Computed values

Y5Se5S2 (C2/m) was studied in DFT-HSE06, where its density of states within about 0.4 eV of the Fermi level equals 0.140 states/eV per atom.
A Sc-for-Nb substitution (Sc_Nb) in C₂Nb₂Ta (R-3m) (1/14 substitution) was studied in HISS, where its density of states within about 0.4 eV of the Fermi level equals 0.252 states/eV per atom.
Within DFT-HSE06, Ru10CuRh5Pt4 (P3m1) (far pair) is found to have a density of states within about 0.4 eV of the Fermi level of 0.850 states/eV per atom.
Experimentally, Fe5Si3 (P63/mcm) has an ordered moment of 1.05 μB (D8_8 (Mn5Si3 type), for Fe, 0 K, 4d site). Fe5Si3 (P63/mcm) was studied in BLYP, where its density of states within about 0.4 eV of the Fermi level equals 0.922 states/eV per atom, its spin polarisation near the Fermi level equals -36.72 % and its largest spin moment on one atom equals 1.745 μB.